DFT results

Within r²SCAN+rVV10, a full inhibitor layer of hexafluoroacetylacetone (enol) (bound by Hhfac → C5HO2F6* + ½ H2) on bare Cu(111) (1.48 nm² cell, 2.7 molecules per nm²) is found to have a largest gap diameter with the least tightly bound molecule missing of 3.9 Å, a fraction of the surface shadowed by the molecules' van der Waals spheres of 0.97, a diameter of the widest gap between adsorbed molecules of 0.8 Å and an average adsorbate height above the surface (to the top atom of each molecule) of 5.1 Å. Within r²SCAN+rVV10, a full inhibitor layer of butanoic acid (bound by nPrCOOH → C4H7O* + O* + ½ H2) on clean (110) facet of W (in-plane cell area 1.48 nm², areal density of 4.0 molecules/nm²) (remark: the first product reacted further) is found to have a largest gap diameter with the least tightly bound molecule missing of 3.6 Å, a fraction of the surface shadowed by the molecules' van der Waals spheres of 0.94, a diameter of the widest gap between adsorbed molecules of 1.8 Å and an average adsorbate height above the surface (to the top atom of each molecule) of 5.9 Å.